Simulation summary

When Cd2SnSiBi4 (I-4) is calculated with PBEsol, the DOS near EF (about ±0.4 eV) is 0.152 states/eV per atom, the arithmetic mean of the Voigt and Reuss shear moduli is 13.56 GPa, the E_VRH is 36.48 GPa, the c11 is 51.31 GPa, the c12 is 33.60 GPa and the c13 is 33.35 GPa.
When Sn3PdSr (Fmm2) is calculated with PBEsol, the DOS near EF (about ±0.4 eV) is 0.339 states/eV per atom.
When Cu2SrO3 (Cmmm) is calculated with HSE06, the DOS near EF (about ±0.4 eV) is 0.232 states/eV per atom.
We ran r²SCAN+rVV10 on W2Ta2S7Se (P3m1) and found that its DOS near EF (about ±0.4 eV) is 0.416 states/eV per atom.
When NbTiHfSe6 (R3) is calculated with rev-vdW-DF2, the DOS near EF (about ±0.4 eV) is 0.479 states/eV per atom and the maximum phonon frequency at Γ (simulation cell) is 277.3 cm-1.
We ran HSE06 on In3AlMg2Y6 (I4mm) (at the lattice parameters of Y6Zn2AlIn3) and found that its DOS near EF (about ±0.4 eV) is 0.449 states/eV per atom.
We ran HSE06 on Co4Zr3Ge4 (Immm) (ε_biax = -2.4% in the (001) plane) and found that its DOS near EF (about ±0.4 eV) is 0.374 states/eV per atom, its strain-induced change in total energy is 20.92 meV/atom and its mean in-plane normal stress in the tension-positive convention is -9.978 GPa.
We ran HSE06 on Mg2Y6Ga3Si (I4mm) (-2.4% biaxial strain in the (001) plane) and found that its DOS near EF (about ±0.4 eV) is 0.475 states/eV per atom, its strain-induced change in total energy is 7.705 meV/atom and its mean in-plane normal stress in the tension-positive convention is -1.897 GPa.
We ran HISS on CuPdRb2Cl6 (Fm-3m) and found that its DOS near EF (about ±0.4 eV) is 0.208 states/eV per atom.
We ran r²SCAN+SOC on Zr5HfC3N3 (P3m1) (at the lattice parameters of HfNb5C3N3) and found that its DOS near EF (about ±0.4 eV) is 0.218 states/eV per atom.
When ZrHfCo2Mn2Si4 (C222) is calculated with r²SCAN+rVV10, the DOS near EF (about ±0.4 eV) is 0.721 states/eV per atom.
When In5AlNi2Ir4 (I4/mmm) is calculated with r2SCAN, the DOS near EF (about ±0.4 eV) is 0.318 states/eV per atom.
We ran r2SCAN on Al3Rh2Nb (P4/mmm) and found that its DOS near EF (about ±0.4 eV) is 0.354 states/eV per atom.
We ran LAK on GaAlPt4Sc6 (C2/m) and found that its DOS near EF (about ±0.4 eV) is 0.529 states/eV per atom.
We ran N12 on MnNiO2 (Cmmm) and found that its DOS near EF (about ±0.4 eV) is 0.643 states/eV per atom, its spin polarisation of the electronic states near the Fermi level is 14.70 % and its largest local spin magnetic moment μ_spin is 3.871 μ_B.
We ran PBEsol on TiAl (Pnma) and found that its DOS near EF (about ±0.4 eV) is 0.710 states/eV per atom.
We ran rev-vdW-DF2 on Bi3Ca2 (C2/m) and found that its DOS near EF (about ±0.4 eV) is 0.412 states/eV per atom.
We ran HSE06 on SnFe2Ge (Immm) (remark: doubtful: it relaxed to a cell whose proportions differ from the given one's by over 8%) and found that its DOS near EF (about ±0.4 eV) is 0.196 states/eV per atom.
When Rh9MoCr2 (P-3m1) is calculated with r²SCAN-L, the DOS near EF (about ±0.4 eV) is 0.980 states/eV per atom, the spin polarisation of the electronic states near the Fermi level is 29.24 % and the largest local spin magnetic moment μ_spin is 2.490 μ_B.
We ran SG4 on C7Si9 (R3m) and found that its DOS near EF (about ±0.4 eV) is 0.229 states/eV per atom.
When In2Hf (P4/mmm) is calculated with rev-vdW-DF2, the DOS near EF (about ±0.4 eV) is 0.692 states/eV per atom.
We ran r2SCAN on Ni3MnY2Ge4 (C222) (remark: doubtful: a missing or small moment may come from starting with too little spin, or none) and found that its DOS near EF (about ±0.4 eV) is 0.579 states/eV per atom, its arithmetic mean of the Voigt and Reuss shear moduli is 68.76 GPa, its E_VRH is 175.6 GPa, its maximum phonon frequency at Γ (simulation cell) is 323.3 cm-1 and its ΔH_mix relative to YMn2Ge2 (I4/mmm) and YNi2Ge2 (I4/mmm) is 76.59 meV/atom.
We ran PBEsol on YCa2N2 (C2/m) and found that its DOS near EF (about ±0.4 eV) is 0.173 states/eV per atom and its maximum phonon frequency at Γ (simulation cell) is 533.1 cm-1.
We ran vdW-DF2 on Zn6Au2CuNb3 (Cmmm) (under uniaxial strain of -2.4% in the [010] direction) and found that its DOS near EF (about ±0.4 eV) is 0.465 states/eV per atom and its σ_uniaxial (tensile > 0) is -1.073 GPa.